Cu2HgSiTe3Se in Cm was studied in r2SCAN+rVV10, where its total magnetic moment per atom equals 0.0 μB per atom.
Within r2SCAN, rock-salt InN in Fm-3m is found to have a total magnetic moment per atom of 0.0 μB per atom.
Within r2SCAN, Nb5ZrC4 in C2/m is found to have a total magnetic moment per atom of 0.0 μB per atom.
Within r2SCAN+rVV10, Ca5B3O9F in Cm is found to have a total magnetic moment per atom of 0.0 μB per atom.
Cu2Te in C2/m was studied in r2SCAN+rVV10, where its total magnetic moment per atom equals 0.0 μB per atom.
Ga4V2Hf in I4/mmm was studied in r2SCAN, where its total magnetic moment per atom equals 0.0 μB per atom.
Sn2Si2O7 in P-1 was studied in r2SCAN+rVV10, where its total magnetic moment per atom equals 0.0 μB per atom.
Within r2SCAN+rVV10, Ba3CdGa in Cmcm is found to have a total magnetic moment per atom of 0.0 μB per atom.